Calculated properties

HSE06 predicts that a vacant N site with F introduced at the defect near the boundary between Si₂N₂O and (001)-oriented Si (0.2 angstroms inside the silicon from interface 1) (remark: one site in one model; this method missed its lab check) has an A_iso(29Si) of the atom with the highest spin population, q = +1 of -120.5 MHz.
HSE06 predicts that an O vacancy with added 2 H near the interface of SiO2 on the polar faces of 4H-SiC (5.0 Å from interface 1 on the amorphous SiO₂ side, Si-face (0001) 4H-SiC/SiO₂ interface) (remark: one site in one model; the passivant doesn't stay bonded at the defect; this method missed its lab check) has an A_iso(29Si) of the atom with the highest spin population, q = +1 of -818.4 MHz.
HSE06 predicts that Si on Hf's site near the interface of monoclinic HfO2(001) on amorphous SiO2 (1.3 Å from interface 1 on the m-HfO₂ side, 7-fold O-coordinated site) (remark: one site in one model; this method missed its lab check) has an A_iso(29Si) of the atom with the highest spin population, q = -1 of -1482.3 MHz.
HSE06 gives interstitial H near the interface of HfO2/SiO2 on Si(001) (1.4 Å into the amorphous SiO2 from interface 1, the upper (001) face of Si against SiO2, bonded to 2 Si at charge +1, bonded to 1 Si at charge -1) (remark: one site in one model; its rebonding leaves an atom further out short of a bond; this method missed its lab check) an A_iso(29Si) of the atom with the highest spin population, q = 0 of -257.2 MHz.